[rev-vdW-DF2] bare Au(111), ordered monolayer of the phosphonic acid C11H26NO3P (R-PO(OH)2 → RPO3H* + ½ H2, R = 11-aminoundecyl), 3.92 molecules per nm², 2 per cell (remark: this kind of calculation missed its lab check; without the herringbone reconstruction): monolayer thickness d between the uppermost atoms of the uncoated substrate and of the molecules, neglecting H = 13.4 angstrom
[rev-vdW-DF2] Pt(111) (clean surface), ordered monolayer of the amine C6H7N (R-NH2 → RNH2*, R = phenyl), molecular coverage 5 nm⁻², 2 per periodic cell (remark: this kind of calculation missed its lab check; not every molecule is bonded to the surface): monolayer thickness d between the uppermost atoms of the uncoated substrate and of the molecules, neglecting H = 6.0 angstrom
[rev-vdW-DF2] adsorbate-free wurtzite-structure ZnO(10-10), ordered monolayer of the carboxylic acid C13H23F3O2 (R-COOH → RCOO* + H*, R = 12,12,12-trifluorododecyl, H* on a surface anion), molecular coverage 3.98 nm⁻², 2 per periodic cell (remark: this kind of calculation missed its lab check): monolayer thickness d between the uppermost atoms of the uncoated substrate and of the molecules, neglecting H = 14.4 angstrom
[rev-vdW-DF2] Rh(111) (clean surface), ordered monolayer of the carboxylic acid C7H6O2 (R-COOH → RCOO* + ½ H2, R = phenyl), molecular coverage 4.6 nm⁻², 2 per periodic cell (remark: this kind of calculation missed its lab check): monolayer thickness d between the uppermost atoms of the uncoated substrate and of the molecules, neglecting H = 7.0 angstrom
[rev-vdW-DF2] alpha-phase Al2O3 with a clean exposed (1-102) plane, ordered monolayer of the sulfonic acid C6H6O3S (R-SO3H → RSO3* + H*, R = phenyl, H* on a surface anion), molecular coverage 4.11 nm⁻², 2 per periodic cell (remark: this kind of calculation missed its lab check): monolayer thickness d between the uppermost atoms of the uncoated substrate and of the molecules, neglecting H = 5.9 angstrom
[rev-vdW-DF2] bare Al(111), ordered monolayer of the phosphonic acid C12H24F3O3P (R-PO(OH)2 → RPO3H* + ½ H2, R = 12,12,12-trifluorododecyl), 3.63 molecules per nm², 1 per cell (remark: this kind of calculation missed its lab check): monolayer thickness d between the uppermost atoms of the uncoated substrate and of the molecules, neglecting H = 14.3 angstrom
[rev-vdW-DF2] bare (101)-oriented anatase TiO2 substrate, ordered monolayer of the phosphonic acid C12H24F3O3P (R-PO(OH)2 → RPO3H* + H*, R = 12,12,12-trifluorododecyl, H* on a surface anion), molecular coverage 3.88 nm⁻², 3 per periodic cell (remark: this kind of calculation missed its lab check; protons moved, so the layer isn't quite the equation's product): monolayer thickness d between the uppermost atoms of the uncoated substrate and of the molecules, neglecting H = 14.5 angstrom
[rev-vdW-DF2] (001) face of bare monoclinic ZrO2, ordered monolayer of the thiol C6H6S (R-SH → RS* + H*, R = phenyl, H* on a surface anion), molecular coverage 2.48 nm⁻², 2 per periodic cell (remark: this kind of calculation missed its lab check): monolayer thickness d between the uppermost atoms of the uncoated substrate and of the molecules, neglecting H = 3.7 angstrom
[rev-vdW-DF2] W(110) (clean surface), ordered monolayer of the carboxylic acid C7HF5O2 (R-COOH → RCOO* + ½ H2, R = pentafluorophenyl), molecular coverage 2.83 nm⁻², 1 per periodic cell (remark: this kind of calculation missed its lab check; a carboxylate has bent over, and binds through its carbon too): monolayer thickness d between the uppermost atoms of the uncoated substrate and of the molecules, neglecting H = 6.1 angstrom
[rev-vdW-DF2] Si(111), with one OH on each top Si atom, ordered monolayer of the silanetriol C10H7F17O3Si (O-H* + R-Si(OH)3 → O-Si(OH)2R* + H2O, R = 1H,1H,2H,2H-perfluorodecyl), molecular coverage 2.61 nm⁻², 1 per periodic cell (remark: this kind of calculation missed its lab check; the silanes aren't cross-linked): monolayer thickness d between the uppermost atoms of the uncoated substrate and of the molecules, neglecting H = 11.4 angstrom
[rev-vdW-DF2] uncoated TiC(100) substrate, ordered monolayer of the phosphonic acid C12H27O3P (R-PO(OH)2 → RPO3H* + ½ H2, R = dodecyl), molecular coverage 4.29 nm⁻², 2 per periodic cell (remark: this kind of calculation missed its lab check): monolayer thickness d between the uppermost atoms of the uncoated substrate and of the molecules, neglecting H = 15.0 angstrom
[rev-vdW-DF2] bare hexagonal La2O3(0001), ordered monolayer of the sulfonic acid C8H18O3S (R-SO3H → RSO3* + H*, R = octyl, H* on a surface anion), molecular coverage 2.99 nm⁻², 2 per periodic cell (remark: this kind of calculation missed its lab check; includes a rearrangement of the surface): monolayer thickness d between the uppermost atoms of the uncoated substrate and of the molecules, neglecting H = 7.9 angstrom
[rev-vdW-DF2] bare Ta(110), ordered monolayer of the sulfonic acid C6H6O3S (R-SO3H → RSO3* + ½ H2, R = phenyl), 5.21 molecules per nm², 2 per cell (remark: this kind of calculation missed its lab check; a packing with broken molecules is lower, so the layer may not last): monolayer thickness d between the uppermost atoms of the uncoated substrate and of the molecules, neglecting H = 7.3 angstrom
[rev-vdW-DF2] bare tetragonal SrTiO3(001), SrO-ended, ordered monolayer of the alcohol C18H38O (R-OH → RO* + H*, R = octadecyl, H* on a surface anion), molecular coverage 4.95 nm⁻², 3 per periodic cell (remark: this kind of calculation missed its lab check): monolayer thickness d between the uppermost atoms of the uncoated substrate and of the molecules, neglecting H = 21.3 angstrom
[rev-vdW-DF2] clean rutile SnO2(110) slab, ordered monolayer of the carboxylic acid C12H25NO2 (R-COOH → RCOO* + H*, R = 11-aminoundecyl, H* on a surface anion), molecular coverage 2.33 nm⁻², 1 per periodic cell (remark: this kind of calculation missed its lab check; sensitive to the slab's thickness): monolayer thickness d between the uppermost atoms of the uncoated substrate and of the molecules, neglecting H = 7.9 angstrom
[rev-vdW-DF2] Ag(111) (clean surface), ordered monolayer of the phosphonic acid C8H19O3P (R-PO(OH)2 → RPO3* + H2, R = octyl), molecular coverage 3.47 nm⁻², 1 per periodic cell (remark: this kind of calculation missed its lab check): monolayer thickness d between the uppermost atoms of the uncoated substrate and of the molecules, neglecting H = 9.7 angstrom
[rev-vdW-DF2] Nb(110) (clean surface), ordered monolayer of the carboxylic acid C13H26O2 (R-COOH → RCOO* + ½ H2, R = dodecyl), molecular coverage 3.72 nm⁻², 2 per periodic cell (remark: this kind of calculation missed its lab check; a carboxylate has bent over, and binds through its carbon too): monolayer thickness d between the uppermost atoms of the uncoated substrate and of the molecules, neglecting H = 11.9 angstrom
[rev-vdW-DF2] bare Pd(111), ordered monolayer of the amine C12H27N (R-NH2 → RNH2*, R = dodecyl), 5.09 molecules per nm², 1 per cell (remark: this kind of calculation missed its lab check; r2SCAN+rVV10's magnetism here may be an artefact): monolayer thickness d between the uppermost atoms of the uncoated substrate and of the molecules, neglecting H = 15.3 angstrom
[rev-vdW-DF2] bare Ti(0001), ordered monolayer of the carboxylic acid C5H10O2 (R-COOH → RCOO* + ½ H2, R = butyl), 5.39 molecules per nm², 2 per cell (remark: this kind of calculation missed its lab check; r2SCAN+rVV10's magnetism here may be an artefact; a carboxylate has bent over, and binds through its carbon too; without spin, though the layer may be magnetic): monolayer thickness d between the uppermost atoms of the uncoated substrate and of the molecules, neglecting H = 6.2 angstrom
[rev-vdW-DF2] uncoated AlN(10-10) substrate, ordered monolayer of the thiol C6H5F9S (R-SH → RS* + H*, R = 1H,1H,2H,2H-perfluorohexyl, H* on a surface anion), molecular coverage 3.24 nm⁻², 1 per periodic cell (remark: this kind of calculation missed its lab check): monolayer thickness d between the uppermost atoms of the uncoated substrate and of the molecules, neglecting H = 8.9 angstrom
[rev-vdW-DF2] uncoated MgO(100) substrate, ordered monolayer of the sulfonic acid C8H18O3S (R-SO3H → RSO3* + H*, R = octyl, H* on a surface anion), molecular coverage 3.25 nm⁻², 2 per periodic cell (remark: this kind of calculation missed its lab check): monolayer thickness d between the uppermost atoms of the uncoated substrate and of the molecules, neglecting H = 9.4 angstrom
[rev-vdW-DF2] 4H-polytype SiC(0001) with every topmost Si atom bearing one OH, ordered monolayer of the aminosilane C15H36N2Si (O-H* + R-SiMe2(NMe2) → O-SiMe2R* + HNMe2, R = 11-aminoundecyl), molecular coverage 2.44 nm⁻², 1 per periodic cell (remark: this kind of calculation missed its lab check; on the hexagonally stacked one of this polytype's two terraces): monolayer thickness d between the uppermost atoms of the uncoated substrate and of the molecules, neglecting H = 9.7 angstrom
[rev-vdW-DF2] bare rutile GeO2(110), ordered monolayer of the alcohol C8H18O (R-OH → RO* + H*, R = octyl, H* on a surface anion), 3.74 molecules per nm², 2 per cell (remark: this kind of calculation missed its lab check; sensitive to the slab's thickness; protons moved, so the layer isn't quite the equation's product): monolayer thickness d between the uppermost atoms of the uncoated substrate and of the molecules, neglecting H = 7.9 angstrom